- hafnium(IV) silicate (HfSiO4) (space group I41/amd, no. 141), gadolinium substituting for silicon: HSE06 nearest-neighbour Gd–O distance, charge state +3 2.01 Å, Gd displacement from the ideal lattice site, charge state +3 1.54 Å, nearest-neighbour Gd–O distance, charge state +2 2.05 Å, Gd displacement from the ideal lattice site, charge state +2 1.36 Å, nearest-neighbour Gd–O distance, charge state +1 2.03 Å, Gd displacement from the ideal lattice site, charge state +1 0.69 Å